| crystal | space group | system | theory | remark | site spin magnetisation (Voronoi-cell integration) [electrons] |
|---|---|---|---|---|---|
| diamond cubic elemental silicon | Fd-3m | substitutional rhodium impurity, charge 0, spin 1/2, about C3v symmetry, nucleus: Si with 4 Si at 2.35 to 2.36 Å, 6.06 Å from the atom with the most spin, mean of 3 alike | PBEsol on HSE06 geometries | sensitive to the k-mesh | 0.036 |